Simulation summary

1. hexagonal niobium diboride (P6/mmm, #191), in the CrB₂ lattice: PBEsol average nearest-neighbor distance ⟨dNN⟩ 1.888 Å, average Nb-site bond length (12 nearest neighbors) 2.250 Å
2. trigonal In₂Ga₂PSb₃ (P3m1, #156), in the In₂Ga₂AsSb₃ lattice: r2SCAN average nearest-neighbor distance ⟨dNN⟩ 2.673 Å, average P-site bond length (4 nearest neighbors) 2.608 Å
3. monoclinic Sb₂SSe₂ (Cc, #9): PBEsol average nearest-neighbor distance ⟨dNN⟩ 2.554 Å, lattice parameter a 12.29 Å, unit cell dimension b 7.585 Å, conventional unit cell angle β 122.5 deg, average Sb-site bond length (4 nearest neighbors) 2.722 Å
4. tetragonal ZrMnPt₂ (I4̄m2, #119), 120° spiral magnetic order: PBEsol average nearest-neighbor distance ⟨dNN⟩ 2.765 Å